Computed values

strontium vanadate chlorapatite (Sr₅V₃O₁₂Cl)
functional: DFT-r2SCAN
average QTAIM atomic volume of Sr: 17.1 Å³
average QTAIM atomic volume of V: 7.5 Å³
average QTAIM atomic volume of O: 16.1 Å³
average QTAIM atomic volume of Cl: 29.0 Å³

strontium mercury uranium sulfide Sr₂HgUS₅ in #36
functional: r2SCAN+rVV10
average QTAIM atomic volume of Sr: 19.0 Å³
average QTAIM atomic volume of Hg: 22.7 Å³
average QTAIM atomic volume of U: 19.5 Å³
average QTAIM atomic volume of S: 28.2 Å³

Zn-Ga-Al compound Zn₂GaAl₂ in #12
functional: DFT-r2SCAN
average QTAIM atomic volume of Zn: 16.6 Å³
average QTAIM atomic volume of Ga: 19.5 Å³
average QTAIM atomic volume of Al: 14.5 Å³

K1 Na1 Nb1 Nd1 O5 in #129
functional: DFT-r2SCAN
average QTAIM atomic volume of K: 20.1 Å³
average QTAIM atomic volume of Na: 8.1 Å³
average QTAIM atomic volume of Nd: 16.1 Å³
average QTAIM atomic volume of Nb: 10.3 Å³
average QTAIM atomic volume of O: 16.2 Å³